DFT results

Ba<sub>2</sub>CaMg<sub>3</sub> (space group P4/mmm) was studied in r2SCAN meta-GGA, where its average atomic basin volume of barium from Bader analysis equals 36.2 Å³, its average atomic basin volume of calcium from Bader analysis equals 19.2 Å³ and its average atomic basin volume of magnesium from Bader analysis equals 45.8 Å³. KLi<sub>2</sub>Bi<sub>3</sub>S<sub>6</sub> (space group C2/m) was studied in r2SCAN meta-GGA, where its absolute value of the nuclear quadrupole coupling constant of lithium equals 0.071 MHz and its highest NQR transition frequency for Li equals 0.041 MHz. Within r2SCAN+rVV10, Tl2BaCaCl6 (space group P21/c) is found to have a Tl 6s PDOS per atom integrated over occupied states of 2.0, a VBM-referenced center of mass of the occupied Tl 6s partial DOS of -2.85 eV, a Tl 6p PDOS per atom integrated over occupied states of 0.8, a Ba 5p PDOS per atom integrated over occupied states of 6.0, a VBM-referenced center of mass of the occupied Ba 5p partial DOS of -10.99 eV and a Cl 3p PDOS per atom integrated over occupied states of 5.7. hexagonal K<sub>3</sub>Bi (space group P6<sub>3</sub>/mmc) was studied in r2SCAN+rVV10, where its valence-band hole effective mass within the ab plane equals 5.8 m₀ and its m*<sub>h</sub>,∥c equals 2.6 m₀. Y<sub>2</sub>NiRh<sub>3</sub> (space group R-3m) was studied in r2SCAN meta-GGA, where its Y 4d PDOS per atom integrated over occupied states equals 2.1, its centre of gravity of the occupied Y 4d states with respect to the Fermi energy equals -2.63 eV, its Ni 3d PDOS per atom integrated over occupied states equals 8.8, its centre of gravity of the occupied Ni 3d states with respect to the Fermi energy equals -1.85 eV, its Rh 4d PDOS per atom integrated over occupied states equals 8.3 and its centre of gravity of the occupied Rh 4d states with respect to the Fermi energy equals -2.65 eV. Within r2SCAN meta-GGA, Ti<sub>2</sub>Mo<sub>4</sub>Ge<sub>3</sub>C<sub>3</sub> (space group C2/c) is found to have a Mo–C nearest-neighbor distance of 2.11 Å, a Ti–C nearest-neighbor distance of 2.13 Å and a Ti–Ge nearest-neighbor distance of 2.66 Å. MnFeAl<sub>2</sub> (space group Pmmm) was studied in r2SCAN meta-GGA, where its plasma energy equals 3.29 eV, its r.m.s. Fermi speed equals 3.74 ×10⁵ m/s, its ρλ equals 18.2 ×10⁻¹⁶ Ω m², its minimum plasma frequency equals 2.70 eV, its maximum Drude plasma frequency equals 4.12 eV and its figure of merit ρλ along the optimal transport axis equals 12.5 ×10⁻¹⁶ Ω m². Within r2SCAN+rVV10 shifted to the HSE06 gap, CoAt2 (space group I-42d) is found to have a n(0) of 2.29, an optical permittivity ε<sub>opt</sub> of 5.25, a real refractive index (589 nm) of 2.48, a Δn(λ → ∞) of 0.020, a birefringence (λ = 589 nm) of 0.041 and a ν<sub>d</sub> of 6.8.